## substitutional Sn impurity at a lattice site 4.3 Å beneath the (111) surface of Rh
BEEF-vdW on rescaled rev-vdW-DF2 geometries results
remark: the same calculation in rev-vdW-DF2 missed its lab check on pure metals
formation energy of substitutional Sn on the Rh site (relative to bulk solid α-Sn and Rh): -0.55 eV

## substitutional C impurity at a lattice site 4.6 Å beneath the (110) surface of Nb, carbon relaxes away from the ideal site
BEEF-vdW on rescaled rev-vdW-DF2 geometries results
remark: the same calculation in rev-vdW-DF2 missed its lab check on pure metals
E_sub (C from CH4(g) − 2 H2(g), Nb to Nb(s)): 3.12 eV

## Pt in place of one Ti atom 4.2 Å below the Al-terminated γ-TiAl(110) surface, indices of the four-atom cell
rev-vdW-DF2 results
remark: this method missed its lab check on pure metals
formation energy of substitutional Pt on the Ti site (referenced to the elemental solids): -0.84 eV

## C in place of one Ni atom 1.4 Å below the Al-terminated NiAl(100) surface, C relaxes off the site
r2SCAN+rVV10 on rescaled rev-vdW-DF2 geometries results
remark: the same calculation in rev-vdW-DF2 missed its lab check on pure metals; the clean slab may be magnetic
substitution energy E_sub with μ_C = E(CH4) − 2 E(H2) in the gas phase and μ_Ni from FM bulk Ni: 2.02 eV

## substitutional Mg impurity at a lattice site 3.9 Å beneath the (100) surface of Pd
BEEF-vdW on rescaled rev-vdW-DF2 geometries results
remark: the same calculation in rev-vdW-DF2 missed its lab check on pure metals
formation energy of substitutional Mg on the Pd site (referenced to the elemental solids): -2.16 eV

## Si substituting for Ti in amorphous TiN, mean value over the sites sampled
r²SCAN results
remark: not checked against measurements; a learned potential made the glass
substitution energy relative to bulk Si and bulk Ti: 2.67 eV

## Ti in place of one Cu atom 3.5 Å below the Al-terminated θ-CuAl2(001) surface
BEEF-vdW on rescaled rev-vdW-DF2 geometries results
remark: the same calculation in rev-vdW-DF2 missed its lab check on pure metals
formation energy of substitutional Ti on the Cu site (referenced to the elemental solids): 1.20 eV

## Mg in place of one Si atom in the top plane of the Si-terminated CoSi2(111) surface
r2SCAN+rVV10 on rescaled rev-vdW-DF2 geometries results
remark: the same calculation in rev-vdW-DF2 missed its lab check on pure metals; the thin clean slab is slightly more stable with its upper planes slid
formation energy of substitutional Mg on the Si site (referenced to the elemental solids): 0.57 eV
segregation energy E_seg with respect to the same type of site at a depth of 6.1 Å (negative if this site is favoured): -0.94 eV